IrRh in #123, (001) biaxial strain, ε = -2.25% / vdW-DF-cx / lowest Γ-point phonon frequency excluding acoustic modes (imaginary reported as negative) 170.1 cm-1
wurtzite boron nitride, +3% uniaxial strain parallel to [0001] / DFT (PBEsol) / lowest Γ-point phonon frequency excluding acoustic modes (imaginary reported as negative) 463.5 cm-1 / average electronic part of the relative permittivity 4.699; vs measured: unstrained BN (cubic, F-43m): electronic permittivity = 4.5 (300 K)
MgCu2SiO4 in #164 / rigid-ion Morse (force field) / lowest Γ-point phonon frequency excluding acoustic modes (imaginary reported as negative) -178.9 cm-1
InAl2SbAs2 in #44 / PET-OMat-S (machine-learned potential) / lowest Γ-point phonon frequency excluding acoustic modes (imaginary reported as negative) 53.11 cm-1
InGaAsSb in R3m, at 6 GPa / PET-OMat-S (machine-learned potential) / lowest Γ-point phonon frequency excluding acoustic modes (imaginary reported as negative) 27.55 cm-1
CaTiO2Te in P4/mmm / MACE-MPA-0 (machine-learned potential) / lowest Γ-point phonon frequency excluding acoustic modes (imaginary reported as negative) -444.8 cm-1
TlScTe2 in #166 / DFT (PBEsol) / lowest Γ-point phonon frequency excluding acoustic modes (imaginary reported as negative) 49.02 cm-1
ScIn2GaO6 in #146 / DFT (PBE) / lowest Γ-point phonon frequency excluding acoustic modes (imaginary reported as negative) 133.6 cm-1 / average electronic part of the relative permittivity 4.821 / direction-averaged n(0) 2.196 / extraordinary minus ordinary refractive index -0.064
SnWO5 in Pmc21, +2% uniaxial strain along [001], other dimensions held / DFT (r2SCAN) / lowest Γ-point phonon frequency excluding acoustic modes (imaginary reported as negative) 38.80 cm-1 / average electronic part of the relative permittivity 3.520 / direction-averaged n(0) 1.876
MoSiC2 in #156, +1.5% uniaxial strain parallel to [0001] / DFT (PBEsol) / lowest Γ-point phonon frequency excluding acoustic modes (imaginary reported as negative) 152.7 cm-1
cubic perovskite KMgF3 in Pm-3m, +1% biaxial strain in the (110) plane / RPBE / lowest Γ-point phonon frequency excluding acoustic modes (imaginary reported as negative) 122.3 cm-1
titanium monosilicide (TiSi) in #65 / PET-OMAD-S (machine-learned potential) / lowest Γ-point phonon frequency excluding acoustic modes (imaginary reported as negative) 185.4 cm-1
Cs2InYBr6 in Fm-3m, on the lattice of Cs2NaYBr6 / PBE+SOC / lowest Γ-point phonon frequency excluding acoustic modes (imaginary reported as negative) -37.42 cm-1
Ga3Al3As5Sb in #156, (0001) biaxial strain, ε = -1% / GFN1-xTB (tight binding) / lowest Γ-point phonon frequency excluding acoustic modes (imaginary reported as negative) 22.44 cm-1
hexagonal zinc telluride in #186, -1% uniaxial strain parallel to [0001] / PET-OMat-S+D3(BJ) (machine-learned potential) / lowest Γ-point phonon frequency excluding acoustic modes (imaginary reported as negative) 29.19 cm-1
Cu2InScO4 in #10 / MACE-MPA-0 (machine-learned potential) / lowest Γ-point phonon frequency excluding acoustic modes (imaginary reported as negative) 69.00 cm-1
LiCuSi in P-62m / DFT (PBEsol) / lowest Γ-point phonon frequency excluding acoustic modes (imaginary reported as negative) 127.9 cm-1
Sr2HfTiN4 in C2/m / SevenNet-l3i5 (machine-learned potential) / lowest Γ-point phonon frequency excluding acoustic modes (imaginary reported as negative) -187.9 cm-1
PbHf2W2S6 in #123 / PET-OMAD-S (machine-learned potential) / lowest Γ-point phonon frequency excluding acoustic modes (imaginary reported as negative) -71.28 cm-1
ordered Ge0.75Si0.25 in #156, +6.75% [0001]/[11-20] shear strain / GFN1-xTB (tight binding) / lowest Γ-point phonon frequency excluding acoustic modes (imaginary reported as negative) 54.15 cm-1
NiCuAl2 in P4/mmm, +1% biaxial strain in the (001) plane / MACE-MPA-0 (machine-learned potential) / lowest Γ-point phonon frequency excluding acoustic modes (imaginary reported as negative) 133.7 cm-1
wurtzite gallium arsenide, (0001) biaxial strain, ε = +2.4% / PBE+D3(BJ) / lowest Γ-point phonon frequency excluding acoustic modes (imaginary reported as negative) 52.19 cm-1
La2MnFeO6 in #148 / PET-OMat-S (machine-learned potential) (remark: not the ground state) / lowest Γ-point phonon frequency excluding acoustic modes (imaginary reported as negative) -373.2 cm-1
luzonite-type In0.25Ga0.75As / GFN1-xTB (tight binding) / lowest Γ-point phonon frequency excluding acoustic modes (imaginary reported as negative) 40.61 cm-1
CuZnO2 in #115 / DFT (PBEsol) / lowest Γ-point phonon frequency excluding acoustic modes (imaginary reported as negative) 104.2 cm-1
ordered Sn0.125Si0.875 in #146 / CHGNet 0.3.0 (machine-learned potential) / lowest Γ-point phonon frequency excluding acoustic modes (imaginary reported as negative) 90.48 cm-1
YSc4N5 in #87 / PET-MAD-S 1.6 (machine-learned potential) / lowest Γ-point phonon frequency excluding acoustic modes (imaginary reported as negative) 205.4 cm-1
Cd3Bi2S2Cl8 in #12 / PBE+D3 / lowest Γ-point phonon frequency excluding acoustic modes (imaginary reported as negative) -26.00 cm-1
RuCuAl2 in #123, (100) in-plane biaxial strain of -3%, no out-of-plane cell relaxation / DFT (PBEsol) / lowest Γ-point phonon frequency excluding acoustic modes (imaginary reported as negative) 168.5 cm-1
Mo3ReSe8 in #25 / GFN1-xTB (tight binding) (remark: doubtful: it relaxed to a cell whose proportions differ from the given one's by over 8%) / lowest Γ-point phonon frequency excluding acoustic modes (imaginary reported as negative) 12.01 cm-1
scheelite lanthanum niobate, at p = 6 GPa / DFT (PBE) / lowest Γ-point phonon frequency excluding acoustic modes (imaginary reported as negative) 82.11 cm-1
ordered Mg0.2Zn0.8S in #160 / MACE-MPA-0+D3(BJ) (machine-learned potential) / lowest Γ-point phonon frequency excluding acoustic modes (imaginary reported as negative) 40.84 cm-1